At the r2SCAN+rVV10 level, Sb2 Se1 Te1 [P3m1] shows a cell volume per atom of 30.1 Å³ per atom. According to GLLB-SC, Al1 As6 Ga5 [P3m1] (+1.6% axial strain in the [1-100] direction) has an average electron effective mass of 0.03 m_0. According to vdW-DF-cx, Cd4 Cl1 I1 Sb6 [C2] has a computed E_gap of 0.77 eV. According to GGA-PBE, Ca3 Hg2 [P4/mbm] (remark: without LO-TO splitting) has a top zone-centre optical mode of 161 1/cm. According to GGA-PBE, Au1 La1 O2 [R-3m] (with the lattice vectors of LaAgO2) (remark: doubtful) has a mean nearest-neighbor separation of 2.154 Å and a mean bond length between the Au site and its 2 nearest neighbours of 2.056 Å. At the HSE06 level, Ga1 In5 N6 [P3m1] (under uniaxial strain of -3% in the [11-20] direction, other dimensions fixed) shows a computed minimum direct band gap of 0.862 eV. According to PBE+D3(BJ), WZ aluminium arsenide (biaxially strained by +3% in the (0001) plane, cell otherwise fixed) has a strain-induced change in total energy of 21.57 meV/atom and a mean in-plane stress σ_∥ (positive = tensile) of 4.755 GPa. According to GGA-PBEsol, Gd2 P1 Se1 [R-3m] (remark: doubtful) has a DOS near E_F (about ±0.2 eV) of 0.520 states/eV per atom. According to CHGNet 0.3.0 (machine-learned potential), Hf2 O8 Si1 Sn1 [P2] has a cell volume per atom of 11.2 Å³ per atom. According to HSE06@PBE, Ge1 O8 Si3 [Immm] (ε_biax = -1.5% in the (001) plane) has a computed E_gap of 6.19 eV. According to WC, NbWS4 [Cm] has a DOS near E_F (about ±0.2 eV) of 0.462 states/eV per atom. According to LDA, Sb2Ga3N3As2 [R3m] has a DOS near E_F (about ±0.2 eV) of 0.187 states/eV per atom. According to HSE06@PBE, O8 Si3 Sn1 [Cmmm] has a computed E_gap of 5.36 eV. At the rSCAN level, Al3 As5 Sb2 [R3m] shows a DOS near E_F (about ±0.2 eV) of 0.261 states/eV per atom. According to revPBE, Lu1 Ni5 [P6/mmm] (ε_biax = +2.4% in the (11-20) plane) has a net magnetic moment μ of 0.24 μB/atom. According to PET-OMat-S+D3(BJ) (machine-learned potential), In2 S1 Se1 [Pnma] has a formation energy from the elements of -0.54 eV per atom.